Within PBEsol ΔSCF on r2SCAN+rVV10 geometries, a surface In atom (bonded to 4 O, and to F of the adsorbate; 1.0 Å below the adsorbate-free surface's top heavy atom) beside reacted F2 (split into 2 × F (on In)) on clean In2O3(111) (bixbyite, space group Ia-3) (coverage 0.56 per nm²) (remark: its lab check passed, but had no case like this; other products may be lower) is found to have an In 3d5/2 binding energy shift relative to the substrate peak of 0.78 eV.